First-principles data

DFT (PBEsol) gives a slab of Si(111) (surface site fractions ⅔ H and ⅓ I, lattice strain −1.75%) an energy change upon grafting of -0.270 eV per site.

DFT (PBEsol) gives (111)-oriented diamond functionalized with one-third of a monolayer each of chlorine, hydrogen and nitrogen an energy change upon grafting of 0.533 eV per site.

LDA predicts that CH3/Si(111) under +3% strain has an energy change upon grafting of 0.283 eV per site.

DFT (PBEsol) gives Br on the Si face of 3C-SiC(111) at −2.05% strain an energy change upon grafting of 0.383 eV per site.